Computed values

When orthorhombic Pt2O2(SeO3) (Cmc2_1) is calculated with r²SCAN+rVV10, the E_f is -0.6 eV atom⁻¹.

We ran r²SCAN+U+rVV10 on orthorhombic Bi2NiO5 (bismuth nickel oxide) (P2_12_12_1) and found that its E_f is -1.2 eV atom⁻¹.

When orthorhombic TaFe2As3 (tantalum iron arsenide) (Pmn2_1) is calculated with r²SCAN+rVV10, the E_f is -0.3 eV atom⁻¹.

We ran DFT-r2SCAN on rhombohedral Be15AlSb5O28 (R3m) and found that its E_f is -2.5 eV atom⁻¹.

We ran DFT-r2SCAN on tetragonal Mn-Co-Ir compound MnCoIr2 (P4/mmm) and found that its E_f is -0.2 eV atom⁻¹.

We ran DFT-r2SCAN on monoclinic KFeCrV2O8(OH) (P2_1/m) and found that its E_f is -2.2 eV atom⁻¹.

We ran r²SCAN+rVV10 on triclinic ordered InTe0.5Se2.5 (P1) and found that its E_f is -0.4 eV atom⁻¹.

When monoclinic Er7Mn8O24 (erbium manganese oxide) (Pm) is calculated with r²SCAN+U, the E_f is -2.9 eV atom⁻¹.

When tetragonal Ba4Ti3TaO12 (barium titanium tantalum oxide) (P4/mmm) is calculated with DFT-r2SCAN, the E_f is -3.4 eV atom⁻¹.

We ran DFT-r2SCAN on monoclinic Y-Mo compound YMo (P2_1/c) and found that its E_f is 0.1 eV atom⁻¹.

When trigonal MnFe2NiGe2 (manganese iron nickel germanide) (P-3m1) is calculated with DFT-r2SCAN, the E_f is -0.1 eV atom⁻¹.

When Cu3SiO5 (P21/m) is calculated with DFT-r2SCAN, the E_f is -1.4 eV atom⁻¹.